bare Cu(111), tetrakis(ethylmethylamido)hafnium adsorbed on a full inhibitor layer of acetic acid (bound by AcOH → C2H3O2* + ½ H2; 6.7 per nm²), less one molecule per cell,, 1.48 nm² cell / r2SCAN+rVV10 (remark: not checked against measurements) / adsorption energy for molecular (undissociated) adsorption, negative if favourable: -0.79 eV
pair of neutral La and Au atoms in vacuum, lowest of the calculated electronic states / scalar-relativistic r2SCAN / energy spacing of the two most stable electronic configurations identified at an interatomic distance of 0.4 Å: 0.02 eV / energy spacing of the two most stable electronic configurations identified at an interatomic distance of 0.6 Å: 0.40 eV / energy spacing of the two most stable electronic configurations identified at an interatomic distance of 0.7 Å: 0.36 eV / energy spacing of the two most stable electronic configurations identified at an interatomic distance of 0.8 Å: 0.12 eV / energy spacing of the two most stable electronic configurations identified at an interatomic distance of 0.9 Å: 0.02 eV / energy spacing of the two most stable electronic configurations identified at an interatomic distance of 1 Å: 0.27 eV
Ge [Fd-3m], under a constant hydrostatic pressure of 4 GPa, in shear on (111) along [11-2], other stresses relaxed, stress and strain counted from the hydrostatic state / r2SCAN meta-GGA / ε_⊥ (normal to the slip plane) at shear strain γ = 21%: 0.2 % / ε_⊥ (normal to the slip plane) at shear strain γ = 24.5%: 0.1 % / ε_⊥ (normal to the slip plane) at shear strain γ = 28%: 0.0 % / ε_⊥ (normal to the slip plane) at shear strain γ = 31.5%: -0.2 % / ε_⊥ (normal to the slip plane) at shear strain γ = 35%: -0.5 %
gas-phase reaction WCl5 + NH3 → WCl4(NH2) + HCl / ωB97M-V//PBE0-D3(BJ) (remark: not checked against measurements; spin-orbit coupling is treated only roughly; the barrier from the reactants' complex may be much higher) / one-step enthalpic barrier at 298 K, measured from the isolated reactants: 15.2 kJ/mol / single-step activation free energy from separated reactants at 298 K and 1 bar: 59 kJ/mol / single-step activation free energy from separated reactants at 500 K and 1 bar: 90 kJ/mol / single-step activation free energy from separated reactants at 700 K and 1 bar: 119 kJ/mol
pair of neutral H and Ta atoms in vacuum, lowest state found, head-on (180° c.m. scattering), c.m. energies / scalar-relativistic MP2 (remark: not checked against measurements) / distance of closest approach at 300 eV: 0.366 Å / distance of closest approach at 1000 eV: 0.2215 Å / distance of closest approach at 3000 eV: 0.128 Å
interstitial H in amorphous Ga-Zn oxide (Ga:Zn = 5:1), mean over 6 sites with 1 Ga around the site / HSE06 hybrid DFT (remark: a learned potential made the glass; probably too shallow; leaves out levels buried in the valence band) / position of the filled H Kohn–Sham state relative to the CBM at charge -1: -2.75 eV
the aqueous cleavage of the Si-N bond of Si(NH2)3-N(SiH3)2 (a cluster model of silicon nitride) by HF with acetic acid, 3 further explicit waters, etchant at 1 mol/L, its parts already together, associative path / ωB97M-V/SMD//B3LYP-D4 (remark: this method missed its lab check) / reactant-complex free energy at 25 °C, referenced to the free reactants: -5.8 kJ/mol / ΔG‡(TS1) vs. separated reactants (Si–F formation, 25 °C): 3.9 kJ/mol / Gibbs free energy at 25 °C of adduct intermediate Int1 referenced to the infinitely separated reactants: -47.0 kJ/mol / G(INT2, adduct) − G(separated reactants) at 25 °C: -62.4 kJ/mol / Gibbs free energy of TS3 (Si-O bond formation) relative to the separated reactants at 25 °C: -37.4 kJ/mol / relative Gibbs energy of intermediate 3 (adduct, 25 °C, separated reactants = 0): -52.7 kJ/mol
Si-N bond-breaking reaction in wet etching of silicon nitride by aqueous F⁻ (cluster model Si(NHSiH3)3-NH2), 3 additional explicit water molecules, 1 M etchant, associative mechanism / DLPNO-CCSD(T)/CBS//B3LYP-D4 plus ωB97M-V/SMD solvation (remark: this method missed its lab check) / reactant-complex free energy at 25 °C, referenced to the free reactants: 30.0 kJ/mol / ΔG‡(TS1) vs. separated reactants (Si–F formation, 25 °C): 58.7 kJ/mol / Gibbs free energy at 25 °C of adduct intermediate Int1 referenced to the infinitely separated reactants: 44.7 kJ/mol / G(INT2, adduct) − G(separated reactants) at 25 °C: 37.7 kJ/mol / G_rel of the 3rd TS (Si-N bond-breaking step, T = 25 °C, zero at isolated reactants): 64.8 kJ/mol / Gibbs free energy of the product complex relative to the separated reactants at 25 °C: -13.9 kJ/mol
low-cristobalite SiO2(101) (single-silanol coverage: 4.9 nm⁻²), band of the O-H stretch of OH bonded to Si (one mode per cell) at the reacting site after the step O-SiH2I* + H2O → O-SiH2(OH)* + HI (earlier: SiH2I2 binds at O-H and loses I as HI), supercell cross-section 1.6 nm² / DFT (PBEsol) (remark: not checked against measurements; the product may have lower forms; rough, from few k-points) / total in-plane IR intensity per cell (both components added): 270 km/mol
symmetric Σ5 [001] tilt grain boundary on the (310) plane of CsCl-type RuAl containing Ni in place of Al, solute coverage 1.18 atoms/nm² / PBEsol + Landauer transport (remark: the same calculation in r2SCAN missed its lab check on pure metals' clean boundaries; what a magnetic solute adds depends strongly on the functional; the functionals differ on the solute's moment; may not be converged; its magnetic state is unsure) / ΔRA relative to the clean boundary: 0.030 fΩ m² / RA product: 2.27 fΩ m² / average probability of electron reflection: 74.9 % / area-normalised Landauer conductance, G/A: 0.3294 ×10¹⁵ S/m²
the reaction MoO(acac)2(OH)* → MoO2(acac)2* + H* on Mo(110), acac: acetylacetonate / harmonic transition-state theory on optB88-vdW//rev-vdW-DF2 (remark: the same calculation in rev-vdW-DF2 missed its lab check on barriers; the program warned about an electronic state; a lower minimum than the products' lies just after the saddle) / log10 of the site-normalized backward rate constant in s⁻¹ at unit coverages, 300 °C: -1.5
non-crystalline InGaZnO4 carrying 6.9 OH per nm² of surface, O atom (in ClMoO2; bonded to Mo; accepting an H bond from O; one of 2 alike) of the adsorbed product of the step O-H* + MoO2Cl2 → O-MoO2Cl* + HCl, at a coverage of 0.86/nm² / r2SCAN+rVV10 (remark: one small patch, and a learned potential made the glass; the surface is metastable, as it has a lower form; the product may have lower forms) / interatomic distance between bonded O and Mo atoms: 1.71 Å / H-to-acceptor distance in the hydrogen bond received from oxygen: 1.78 Å / vertical offset Δz from the highest non-H atom of the pre-adsorption surface: 0.5 Å
gaseous RuCp(SiH3)(CO), name: carbonyl(cyclopentadienyl)(silyl)ruthenium / r2SCAN-D4//ωB97X-D3(BJ) (remark: not checked against measurements) / IE_v: 7.86 eV / adiabatic ionization potential: 7.24 eV / vertical electron affinity: 0.69 eV / adiabatic electron affinity EA_ad (anion undergoes rearrangement): 1.40 eV / anion vertical detachment energy (after anion rearrangement): 2.28 eV
non-crystalline In–Ga–Zn oxide with [In]:[Ga]:[Zn] = 1:1:2, In atom (with a share of the trapped electrons; neighbours O at 2.10, 2.10, 2.19 and 2.21 Å; nearest metal In at 2.78 Å; 2.6 Å from the defect) at an O vacancy holding one H (charge -1; as H on metal; the missing O was bonded to 3 In and 1 Zn; nearest metals Zn at 1.9 Å, In at 2.2 Å, In at 2.6 Å, In at 3.1 Å and Zn at 3.7 Å) / LAK on r2SCAN geometries (remark: such values missed their lab check, which had only other elements; a learned potential made the glass; metals trap two of the electrons, and in HSE06 such forms are almost never as stable as charge +1; includes a lasting rearrangement of the glass) / indium-115 quadrupolar coupling C_Q: 196 MHz / quadrupolar asymmetry: 0.26
m-hafnium oxide, substitutional gold on the hafnium site (AuHf), charge -2, spin 1/2, about C1 symmetry, nucleus: O with 3 Hf at 2.08 to 2.22 Å and 1 Au at 2.09 Å, 2.09 Å from the atom with the most spin / r2SCAN on HSE06 geometries (remark: in a test radical the isotropic part was over 25% off the all-electron value) / Fermi contact hyperfine coupling a_iso of ¹⁷O: -50.3 MHz / anisotropic ¹⁷O hyperfine coupling constant b (A∥ = a + 2b): -12.8 MHz
beta-Ga2O3 [C2/m], Na on Ga's site, octahedral Ga site, charge -2, no free-carrier scattering, 1e20 defects/cm³ / r2SCAN + T-matrix and Boltzmann transport (remark: this method missed its lab check on dopants that give free carriers; the longest shear waves are probably too slow) / mode-averaged phonon scattering rate at 1 THz due solely to defect-induced mass disorder: 0.034 ns⁻¹